Task: estimate the DFT-r2SCAN result for monoclinic CrS.
Answer: largest principal effective mass of holes 2.39 m₀, VB1–VB2 splitting at the VBM 0.36 eV, smallest vertical gap to the next band up among states near the conduction band edge 0.37 eV and smallest energy separation to the next band among states near the valence band maximum 0.07 eV

Task: estimate the DFT-r2SCAN result for MoThB4 (Cmmm, No. 65) (remark: the magnetic order is undecided).
Answer: largest atom-resolved magnetic moment 0.21 μB, Js 0.06 T, magnitude of the spin polarization at the Fermi level 16 % and FM stabilisation energy against the most favourable competing order 0.0 meV per magnetic atom

Q: What does DFT-HSE06 give for ZnLi2O2 (P-4m2, No. 115)?
A: The total magnetic moment per atom is 0.00 Bohr magnetons per atom.

Task: estimate the DD-r2SCANH with spin-orbit coupling result for SnCdTeO6 (P312, No. 149).
Answer: excess of the smallest direct bandgap over the fundamental bandgap at the DD-r2SCANH level 0.51 eV

Q: What does DFT-r2SCAN give for the (100) surface of ZnTe (F-43m)?
A: The surface energy per unit area is 0.45 J/m^2.
As measured, ZnTe (F-43m) has a surface energy of 0.56 J/m² ((110) face, fracture energy, fracture experiments).

Task: estimate the DFT-PBEsol result for HfSiS (P4/nmm, No. 129).
Answer: total magnetic moment per atom 0.00 Bohr magnetons per atom

Task: estimate the DFT-r2SCAN result for SbAsF6 (Fdd2, No. 43).
Answer: optical permittivity ε_opt 2.45, frequency of the softest optical mode at the Brillouin-zone center 27 cm⁻¹, highest Γ-point phonon frequency including LO–TO splitting 701 cm⁻¹ and mean polar phonon frequency 121 cm⁻¹

Q: What does DFT-r2SCAN give for Be3Nb2 (Fdd2, No. 43)?
A: The average volume per atom is 12.2 Å³/atom.

Task: estimate the DFT-r2SCAN result for NiHfH3 (Cmcm, No. 63).
Answer: total magnetic moment per atom 0.00 Bohr magnetons per atom

Q: What does r2SCAN+rVV10 with independent particles and HSE06's gap give for Si10N13 (P-6)?
A: The independent-particle electronic dielectric constant is 4.05, the Abbe coefficient is 49.6, the variation of the optical absorption onset with polarisation is 0.22 eV and the absorption coefficient at 589 nm is 0.00 per μm.

Task: estimate the DFT-r2SCAN result for CoTe2 (P-3m1, No. 164).
Answer: logarithmic average phonon frequency ω_log in r2SCAN 10.8 meV, London magnetic penetration depth of the defect-free crystal from r2SCAN 54 nm, coherence length ξ of the defect-free superconductor calculated with the r2SCAN functional 814 nm and λep⟨(ħω)²⟩ with the r²SCAN functional 117 meV²

Q: What does DFT-r2SCAN give for Pt2CaO6 (P-31m, No. 162)?
A: The largest atom-resolved magnetic moment is 0.31 μB, the Js is 0.20 T, the magnitude of the spin polarization at the Fermi level is 99 % and the FM stabilisation energy against the most favourable competing order is 11.1 meV per magnetic atom.

Q: What does DFT-r2SCAN give for Ba4Sn3SiO12 (Im-3m)?
A: The total magnetic moment per atom is 0.00 Bohr magnetons per atom.

Q: What does DFT-r2SCAN give for GaRuY5 (C2, No. 5)?
A: The ρ is 5.33 g cm⁻³, the formation energy with respect to competing phases is 43 meV/atom, the atomization energy per atom is 4.61 eV per atom and the Fermi-level density of states is 0.91 per eV per atom.

Q: What does DFT-r2SCAN give for Pt2CuZn (Fm-3m)?
A: The ρ(300 K) is 2.5 μΩ·cm.

Q: What does DFT-r2SCAN give for In2Na4K (C2/m, No. 12)?
A: The formation energy from the elements is -0.10 eV per atom.

Q: What does r2SCAN+rVV10 give for Na2KBP2 (C2/m, No. 12)?
A: The total magnetic moment per atom is 0.00 Bohr magnetons per atom.

Task: estimate the r2SCAN+rVV10 result for Lu2CdSe4 (Fd-3m).
Answer: εs 13.2

Q: What does PBEsol with the coupling to phonons give for LiPtH2 (P4/mmm)?
A: The electronic specific heat coefficient γ is 1.98 mJ/(mol K²).

Q: What does r2SCAN+rVV10 give for Na4SrP2 (R-3m)?
A: The ρ is 2.44 g cm⁻³, the formation energy with respect to competing phases is 40 meV/atom and the atomization energy per atom is 2.59 eV per atom.

Q: What does r2SCAN+rVV10 give for AlZnLi2 (F-43m, No. 216)?
A: The minimum ħω_p over polarizations is 7.25 eV, the solar absorptance of a flat surface is 29 %, the quasi-static Q_LSPR (−ε1/ε2) at 555 nm is 0.00, the reflectivity at 555 nm is 14 %, the light transmittance τv of a layer of thickness 10 nm under daylight illumination is 74 % and the 555 nm reflectivity contrast between light polarizations is 0 points.

Task: estimate the r2SCAN+rVV10 result for NaTl2GaSb2 (Ibam).
Answer: average volume per atom 28.9 Å³/atom

Q: What does r2SCAN+rVV10 give for KB2F7 (C2, No. 5)?
A: The εs is 3.9.

Task: estimate the DFT-PBEsol result for BeNi4La (P-6m2, No. 187).
Answer: formation energy from the elements -0.31 eV per atom